DFT results

r²SCAN on HSE06 geometries run on monoclinic HfO2, (Ba_Hf + Nb_Hf) complex, charge -2, spin 1/2, about C1 symmetry, nucleus: O with 1 Hf at 1.99 Å, 1 Nb at 1.99 Å and 1 Ba at 2.55 Å, 1.99 Å from the atom with the most spin (remark: the sign means little, as η is near 1) finished: quadrupolar coupling constant χ of oxygen-17 = -1.99 MHz